Task: estimate the RPBE result for Mg₂TiGeO₆ (R3) (+2.4% biaxial strain in the (0001) plane).
Answer: computed band gap 2.8 eV

Task: estimate the LDA result for CoSnS3 (R3c) (no spin).
Answer: density of states within about 0.2 eV of the Fermi level 0.538 states/eV per atom

Task: estimate the PBE+U result for EuClI (Pnma).
Answer: lattice constant a 8.316 Å, lattice constant b 4.741 Å and lattice constant c 9.578 Å

Task: estimate the PBE result for KMnS₂ (C2/c) (+1.6% uniaxial strain along [100]).
Answer: volume 25 Å³ per atom

Task: estimate the PBE result for FeCoPt (P3m1).
Answer: density of states within about 0.2 eV of the Fermi level 1.111 states/eV per atom, mean Fermi velocity 2.837 10⁵ m/s, spin polarisation near the Fermi level -68.27 % and largest spin moment on one atom 2.863 μB

Task: estimate the LDA result for AgCu₅Cl₆ (P3m1).
Answer: computed smallest direct gap 0.367 eV

Task: estimate the PBE result for ScCd3Ag4 (Im-3m).
Answer: density 8.578 g/cm³, mean distance to the nearest neighbour 2.946 Å, lattice constant a 6.804 Å and mean distance from the Cd site to its 8 nearest neighbours 2.946 Å

Q: What does rev-vdW-DF2 give for Hf₂S₂SeTe (P3m1)?
A: The formation energy is -1.2 eV per atom.

Q: What does PBEsol give for Ac₂ZnGe (Fm3̄m) (remark: without LO-TO splitting)?
A: The highest zone-center phonon frequency is 125 cm⁻¹.

Q: What does PBEsol give for NaCuSe (P4/nmm) (-1% uniaxial strain along [110]) (remark: doubtful: the gap is so narrow that the bands may be crossed or inverted)?
A: The computed band gap is 0.0 eV.

Q: What does vdW-DF give for La₂PbS₄ (I4̄2d) (+1.5% uniaxial strain along [110])?
A: The computed band gap is 2.2 eV.

Task: estimate the PBE result for CdHgZnS₃ (P3m1).
Answer: hole mass (harmonic mean over directions) 0.195 m_e, shear modulus (Hill average) 19.53 GPa, Young's modulus (Hill average) 52.51 GPa, elastic constant C11 84.10 GPa and elastic constant C12 41.21 GPa

Task: estimate the r2SCAN result for Y3Si6N11 (P4bm).
Answer: volume 12 Å³ per atom

Q: What does r2SCAN give for TiVO4 (P21/c)?
A: The largest spin moment on one atom is 1.040 μB.

Task: estimate the PBE result for AuCuSn₈ (C222).
Answer: longest distance from Cu to its first shell of neighbours 2.824 Å

Q: What does WC give for Hf₂TaTiO₈ (Pmm2) (remark: doubtful)?
A: The density of states within about 0.4 eV of the Fermi level is 0.256 states/eV per atom and the spin polarisation near the Fermi level is 74.82 %.

Task: estimate the PBE result for Sn₅C₃ (Pmm2).
Answer: density of states within about 0.2 eV of the Fermi level 0.166 states/eV per atom

Q: What does GFN1-xTB (tight binding) give for PbTe (P63/mmc) (-4.5% biaxial strain in the (0001) plane, other dimensions held)?
A: The energy relative to the unstrained cell is 76.42 meV/atom and the mean in-plane stress, positive in tension is -9.813 GPa.

Q: What does HSE06@PBE give for ZrSiC₂ (Cm)?
A: The computed band gap is 0.9 eV.

Task: estimate the PBE+D3(BJ) result for TaIrS₄ (Pmn2₁) (+0.8% biaxial strain in the (001) plane).
Answer: volume 19 Å³ per atom

Q: What does optB88-vdW give for PbZnTe₂ (P3m1)?
A: The formation energy is -0.4 eV per atom.

Task: estimate the LDA result for MgZnO₂ (Cm) (-1.5% uniaxial strain along [100]).
Answer: volume 12 Å³ per atom

Task: estimate the PBE+U result for Cs₃KMn₂F₁₂ (P4̄m2).
Answer: formation energy -2.9 eV per atom

Q: What does PBEsol give for Ga₆P₅As (P4̄m2) (-0.5% uniaxial strain along [100])?
A: The volume is 20 Å³ per atom.

Task: estimate the PBEsol result for CoNi₂Si₆ (Immm) (-2% uniaxial strain along [010]).
Answer: density of states within about 0.2 eV of the Fermi level 0.149 states/eV per atom, energy relative to the unstrained cell 2.173 meV/atom and uniaxial stress, positive in tension -2.993 GPa

Q: What does revPBE give for MgHgZnO₃ (P3m1)?
A: The lowest optical phonon at the zone centre (negative if imaginary) is 37.07 cm⁻¹.

Task: estimate the PBE result for PbCd₂Se₃ (Imm2) (remark: doubtful).
Answer: hole mass (harmonic mean over directions) 1.194 m_e

Q: What does PBE give for kagome LuMn₆Sn₆ (no spin)?
A: The energy relative to the ferromagnetic start is 490.4 meV per Mn atom.

Task: estimate the PBE result for TaMoC₂ (P6̄m2).
Answer: density of states within about 0.2 eV of the Fermi level 0.445 states/eV per atom and mean Fermi velocity 5.671 10⁵ m/s

Task: estimate the PBE result for InGaO₃ (R3c) (+3% biaxial strain in the (11-20) plane).
Answer: mean electron effective mass 0.15 electron masses

Q: What does LAK give for In₃BP₂As₂ (Pmm2)?
A: The hole mass (harmonic mean over directions) is 0.118 m_e.

Task: estimate the SCAN result for CoAuCu2Sn4 (P2/m).
Answer: density of states within about 0.2 eV of the Fermi level 0.443 states/eV per atom